Calculations on AuCu3 (space group P4/nmm) with PET-MAD-S 1.6 (machine-learned potential) yield a GH of 26.13 GPa, an aggregate Young's modulus Y (VRH) of 73.56 GPa, an elastic tensor component C11 of 144.9 GPa, an elastic tensor component C12 of 125.3 GPa, an elastic tensor component C13 of 131.1 GPa and an elastic tensor component C33 of 133.3 GPa. In experiments on AuCu3 (fcc, Fm-3m), the Young's modulus is 114.74 GPa (polycrystal).
With MACE-MPA-0 (machine-learned potential), we obtain for AgAuIn8 (space group C222) a GH of 4.81 GPa, an aggregate Young's modulus Y (VRH) of 13.88 GPa, a Poisson's ratio (Voigt–Reuss–Hill average) of 0.442, a polycrystalline longitudinal sound velocity of 2.426 km s⁻¹, a transverse elastic wave velocity in the polycrystal of 0.781 km s⁻¹ and a Debye temperature ΘD from the average sound velocity of 89.65 K.
With MACE-MPA-0 (machine-learned potential), we obtain for BaSc2Te4O12 (space group P-1) a GH of 16.20 GPa, an aggregate Young's modulus Y (VRH) of 42.12 GPa, a Poisson's ratio (Voigt–Reuss–Hill average) of 0.300, a polycrystalline longitudinal sound velocity of 3.523 km s⁻¹, a transverse elastic wave velocity in the polycrystal of 1.884 km s⁻¹ and a Debye temperature ΘD from the average sound velocity of 240.0 K.
With MACE-MPA-0 (machine-learned potential), we obtain for LiYbSi (space group P-6m2) a GH of 24.69 GPa, an aggregate Young's modulus Y (VRH) of 59.36 GPa, an elastic tensor component C11 of 75.41 GPa, an elastic tensor component C12 of 26.60 GPa, an elastic tensor component C13 of 7.37 GPa and an elastic tensor component C33 of 68.49 GPa.
With vdW-DF2, we obtain for BeHg2ZnTe4 (space group R3m) a GH of 11.71 GPa, an aggregate Young's modulus Y (VRH) of 31.29 GPa, an elastic tensor component C11 of 44.72 GPa, an elastic tensor component C12 of 24.37 GPa, an elastic tensor component C13 of 21.22 GPa and an elastic tensor component C33 of 66.13 GPa.
Calculations on Cd2Hg2STe3 (space group R3m) with SevenNet-l3i5 (machine-learned potential) yield a GH of 12.04 GPa, an aggregate Young's modulus Y (VRH) of 32.40 GPa, an elastic tensor component C11 of 54.61 GPa, an elastic tensor component C12 of 27.09 GPa, an elastic tensor component C13 of 22.51 GPa and an elastic tensor component C33 of 60.18 GPa.
With MACE-MPA-0 (machine-learned potential), we obtain for ScCo2Ga4 (space group R-3m) (keeping the ScIr2Ga4 lattice) a GH of 33.87 GPa, an aggregate Young's modulus Y (VRH) of 85.95 GPa, an elastic tensor component C11 of 113.5 GPa, an elastic tensor component C12 of 47.90 GPa, an elastic tensor component C13 of 27.65 GPa and an elastic tensor component C33 of 124.8 GPa.
With PET-MAD-S 1.6+D3(BJ) (machine-learned potential), we obtain for Hg3Zn3Se4Te2 (space group Cm) a GH of 18.25 GPa, an aggregate Young's modulus Y (VRH) of 48.92 GPa, a Poisson's ratio (Voigt–Reuss–Hill average) of 0.340, a polycrystalline longitudinal sound velocity of 3.308 km s⁻¹, a transverse elastic wave velocity in the polycrystal of 1.629 km s⁻¹ and a Debye temperature ΘD from the average sound velocity of 180.3 K.